Crystal, System, Functional, Remark, Result
wurtzite gallium nitride, "substitutional Ca impurity at the Ga site adjacent to F at an interstitial site (Ca(Ga)–F(i)), charge -1, spin 1/2, about C1 symmetry, nucleus: Ga with 4 N at 1.93 to 1.97 Å, 1.97 Å from the atom with the most spin", PBEsol on HSE06 geometries, -, ⁶⁹Ga quadrupolar coupling constant CQ 16.6 MHz; integrated spin magnetization in the atom's Voronoi volume -0.004 electrons
MoCl5* + SiI3* → MoCl4* + SiClI3* over the Si-terminated (10-11) surface of the hexagonal polymorph of MoSi2, -, r²SCAN+rVV10//rev-vdW-DF2, this method puts whole depositions too far uphill; the surface itself rearranges; an adsorbate has partly split, "surface reaction energy ΔE, each adsorbate in its own cell 1.07 eV"
low-quartz SiO2 (0001) surface covered with geminal silanols at 9.7 OH groups per nm², "etch step (*O)SiF3 + FNO(g) → *ONO + SiF4(g) (FNO breaking the last Si-O back bond; once the site has reacted with 1 HF), 1.44 nm² supercell", rev-vdW-DF2//r²SCAN+rVV10, r2SCAN+rVV10 missed its lab check on barriers; a lower path may exist, "activation energy Ea with respect to the adsorbed reactant state 0.92 eV; transition-state energy minus the sum of the isolated reactant energies 0.67 eV; activation energy of the reverse reaction starting from the adsorbed products 0.77 eV; overall activation energy (maximum energy rise from any state to any later state, desorption included) 0.92 eV"
"SiHI2 adsorbate on RhSi(011) in the MnP structure type (axis setting b < a < c), Si-terminated and precovered with 8.8 Cl atoms per nm²", 1.58 nm² surface supercell, RPBE//rev-vdW-DF2, the same calculation in rev-vdW-DF2 missed its lab check on clean surfaces, "formation energy E_f with respect to gaseous HI, SiH4 and H2 -0.41 eV"